Computed values

r²SCAN gives a Ga atom (neighbours O at 1.85, 1.92, 1.93, 1.95 and 1.97 Å; nearest metal Ga at 2.84 Å; 5.08 Å from the defect) at an O vacancy (charge +1; the missing O was bonded to 4 Ga; nearest metals Ga at 1.8 Å, Ga at 2.2 Å, Ga at 2.2 Å, Ga at 2.3 Å and Ga at 3.4 Å) in amorphous Ga₂O₃ (remark: not checked against measurements; a learned potential made the glass; this method's Ga and In couplings were 30 to 70% too small in two measured radicals; the isotropic part lacks core polarization; this form is never the stable one in HSE06) an isotropic ⁶⁹Ga hyperfine coupling of 65.4 MHz, a principal ⁶⁹Ga hyperfine value (smallest in size) of 62.7 MHz, a principal ⁶⁹Ga hyperfine value (middle in size) of 63.0 MHz and a principal ⁶⁹Ga hyperfine value (largest in size) of 70.3 MHz.
LAK on r²SCAN geometries predicts that a Ga atom (neighbours O at 1.81, 1.87 and 1.89 Å; nearest metal In at 2.93 Å; 2.34 Å from the defect) with the most spin in its sphere at an O vacancy holding one H (charge 0; as H on metal; the missing O was bonded to 1 In, 1 Ga and 2 Zn; nearest metals Zn at 1.7 Å, In at 2.1 Å, Ga at 2.3 Å, Zn at 2.4 Å and In at 3.4 Å) in amorphous InGaZnO4 (cooled at 270 K/ps) (remark: not checked against measurements; a learned potential made the glass; it may ionize in a larger cell; the isotropic part lacks core polarization; this form is never the stable one in HSE06) has an isotropic ⁶⁹Ga hyperfine coupling of 1543 MHz, a principal ⁶⁹Ga hyperfine value (smallest in size) of 1479 MHz, a principal ⁶⁹Ga hyperfine value (middle in size) of 1483 MHz and a principal ⁶⁹Ga hyperfine value (largest in size) of 1666 MHz.
LAK on r²SCAN geometries predicts that a Ga atom (neighbours O at 1.86, 1.88, 1.89 and 1.90 Å; nearest metal Ga at 2.95 Å; 4.06 Å from the defect) at an O vacancy (charge +1; the missing O was bonded to 3 Ga; nearest metals Ga at 1.9 Å, Ga at 2.1 Å, Ga at 2.2 Å, Zn at 2.9 Å and Ga at 3.0 Å) in gallium zinc oxide (amorphous, 5 Ga per 1 Zn) (remark: not checked against measurements; a learned potential made the glass; it may ionize in a larger cell; the isotropic part lacks core polarization; this form is never the stable one in HSE06) has an isotropic ⁶⁹Ga hyperfine coupling of 136 MHz, a principal ⁶⁹Ga hyperfine value (smallest in size) of 133 MHz, a principal ⁶⁹Ga hyperfine value (middle in size) of 133 MHz and a principal ⁶⁹Ga hyperfine value (largest in size) of 142 MHz.
r²SCAN gives a Ga atom (neighbours O at 1.81, 1.83, 1.83 and 1.89 Å; nearest metal Zn at 2.81 Å; 6.13 Å from the defect) at an O vacancy holding one H (charge 0; as H on metal; the missing O was bonded to 1 Ga and 2 Zn; nearest metals Zn at 1.5 Å, Zn at 2.1 Å, Ga at 2.7 Å, Ga at 3.0 Å and Ga at 3.4 Å) in gallium zinc oxide (amorphous, 1 Ga per 1 Zn) (remark: not checked against measurements; a learned potential made the glass; this method's Ga and In couplings were 30 to 70% too small in two measured radicals; the isotropic part lacks core polarization; this form is never the stable one in HSE06) an isotropic ⁶⁹Ga hyperfine coupling of 77.3 MHz, a principal ⁶⁹Ga hyperfine value (smallest in size) of 73.8 MHz, a principal ⁶⁹Ga hyperfine value (middle in size) of 74.6 MHz and a principal ⁶⁹Ga hyperfine value (largest in size) of 83.6 MHz.
r²SCAN gives a Ga atom (neighbours O at 1.82, 1.87, 1.90 and 1.90 Å; nearest metal Ga at 2.99 Å; 5.39 Å from the defect) at an O vacancy holding one H (charge 0; as H on metal; the missing O was bonded to 1 In and 3 Ga; nearest metals Ga at 2.1 Å, In at 2.1 Å, Ga at 2.3 Å, Ga at 2.4 Å and Ga at 3.3 Å) in indium gallium oxide (amorphous, 1 In per 2 Ga) (remark: not checked against measurements; a learned potential made the glass; this method's Ga and In couplings were 30 to 70% too small in two measured radicals; the isotropic part lacks core polarization; this form is never the stable one in HSE06) an isotropic ⁶⁹Ga hyperfine coupling of 79.9 MHz, a principal ⁶⁹Ga hyperfine value (smallest in size) of 76.5 MHz, a principal ⁶⁹Ga hyperfine value (middle in size) of 76.7 MHz and a principal ⁶⁹Ga hyperfine value (largest in size) of 86.5 MHz.
r²SCAN gives a Ga atom (neighbours O at 1.81, 1.88, 1.90 and 1.95 Å; nearest metal Ga at 2.75 Å; 2.08 Å from the defect) at an O vacancy (charge +1; the missing O was bonded to 3 Ga; nearest metals Ga at 1.7 Å, Ga at 2.0 Å, Ga at 2.1 Å, Ga at 2.8 Å and Ga at 3.4 Å) in non-crystalline In–Ga–Zn oxide with [In]:[Ga]:[Zn] = 1:4:1 (remark: not checked against measurements; a learned potential made the glass; this method's Ga and In couplings were 30 to 70% too small in two measured radicals; the isotropic part lacks core polarization; this form is never the stable one in HSE06) an isotropic ⁶⁹Ga hyperfine coupling of 86.2 MHz, a principal ⁶⁹Ga hyperfine value (smallest in size) of 78.8 MHz, a principal ⁶⁹Ga hyperfine value (middle in size) of 81.0 MHz and a principal ⁶⁹Ga hyperfine value (largest in size) of 98.8 MHz.
r²SCAN predicts that a Ga atom (neighbours O at 1.86, 1.89 and 1.93 Å; nearest metal Zn at 2.80 Å; 1.69 Å from the defect) with the most spin in its sphere at an O vacancy (charge +1; the missing O was bonded to 3 Ga; nearest metals Ga at 1.7 Å, Ga at 2.4 Å, Zn at 3.3 Å, Zn at 3.4 Å and Ga at 3.5 Å) in gallium zinc oxide (amorphous, 2 Ga per 1 Zn) (remark: not checked against measurements; a learned potential made the glass; this method's Ga and In couplings were 30 to 70% too small in two measured radicals; the isotropic part lacks core polarization; this form is never the stable one in HSE06) has an isotropic ⁶⁹Ga hyperfine coupling of 3208 MHz, a principal ⁶⁹Ga hyperfine value (smallest in size) of 3132 MHz, a principal ⁶⁹Ga hyperfine value (middle in size) of 3135 MHz and a principal ⁶⁹Ga hyperfine value (largest in size) of 3356 MHz.
r²SCAN gives a Ga atom (neighbours O at 1.85, 1.88, 1.89, 2.07 and 2.10 Å; nearest metal Ga at 3.08 Å; 4.73 Å from the defect) at an O vacancy (charge +1; the missing O was bonded to 1 In and 2 Ga; nearest metals Ga at 1.8 Å, Ga at 1.9 Å, In at 2.7 Å, Zn at 3.4 Å and In at 3.5 Å) in non-crystalline In–Ga–Zn oxide with [In]:[Ga]:[Zn] = 1:3:2 (remark: not checked against measurements; a learned potential made the glass; this method's Ga and In couplings were 30 to 70% too small in two measured radicals; the isotropic part lacks core polarization; this form is never the stable one in HSE06) an isotropic ⁶⁹Ga hyperfine coupling of 59.6 MHz, a principal ⁶⁹Ga hyperfine value (smallest in size) of 55.1 MHz, a principal ⁶⁹Ga hyperfine value (middle in size) of 55.7 MHz and a principal ⁶⁹Ga hyperfine value (largest in size) of 68.0 MHz.
LAK on r²SCAN geometries gives a Ga atom (neighbours O at 1.82, 1.83, 1.87 and 1.87 Å; nearest metal Ga at 2.95 Å; 2.91 Å from the defect) at interstitial H (charge 0; as H on metal; nearest metals Zn at 1.8 Å, Zn at 1.8 Å, Ga at 2.9 Å, Ga at 2.9 Å and Zn at 3.2 Å) in amorphous In-Ga-Zn oxide (In:Ga:Zn = 1:3:6) (remark: a learned potential made the glass; the structure isn't a minimum in HSE06; the isotropic part lacks core polarization; this form is never the stable one in HSE06) an isotropic ⁶⁹Ga hyperfine coupling of -23.7 MHz, a principal ⁶⁹Ga hyperfine value (smallest in size) of -23.2 MHz, a principal ⁶⁹Ga hyperfine value (middle in size) of -23.4 MHz and a principal ⁶⁹Ga hyperfine value (largest in size) of -24.5 MHz.
r²SCAN predicts that a Ga atom (neighbours O at 1.94, 1.96, 2.00, 2.03, 2.07 and 2.12 Å; nearest metal Zn at 2.99 Å; 3.47 Å from the defect) at interstitial H (charge 0; as H on metal; nearest metals Zn at 1.7 Å, Zn at 2.6 Å, Ga at 2.9 Å, Ga at 3.2 Å and Zn at 3.3 Å) in non-crystalline In–Ga–Zn oxide with [In]:[Ga]:[Zn] = 1:2:1 (remark: a learned potential made the glass; the structure isn't a minimum in HSE06; this method's Ga and In couplings were 30 to 70% too small in two measured radicals; the isotropic part lacks core polarization; this form is never the stable one in HSE06) has an isotropic ⁶⁹Ga hyperfine coupling of -27.0 MHz, a principal ⁶⁹Ga hyperfine value (smallest in size) of -25.1 MHz, a principal ⁶⁹Ga hyperfine value (middle in size) of -27.8 MHz and a principal ⁶⁹Ga hyperfine value (largest in size) of -28.2 MHz.
HSE06 on r²SCAN geometries predicts that a Ga atom (neighbours O at 1.85, 1.86, 1.87 and 1.88 Å; nearest metal Ga at 2.73 Å; 3.91 Å from the defect) at an O vacancy (charge +1; the missing O was bonded to 1 In and 2 Ga; nearest metals Ga at 1.5 Å, Ga at 2.5 Å, In at 2.6 Å, In at 3.4 Å and Ga at 3.6 Å) in amorphous In-Ga oxide (In:Ga = 1:5) (remark: not checked against measurements; a learned potential made the glass; this method's Ga and In couplings were 30 to 70% too small in two measured radicals; the isotropic part lacks core polarization; this form is never the stable one in HSE06) has an isotropic ⁶⁹Ga hyperfine coupling of 100 MHz, a principal ⁶⁹Ga hyperfine value (smallest in size) of 96.0 MHz, a principal ⁶⁹Ga hyperfine value (middle in size) of 97.0 MHz and a principal ⁶⁹Ga hyperfine value (largest in size) of 106 MHz.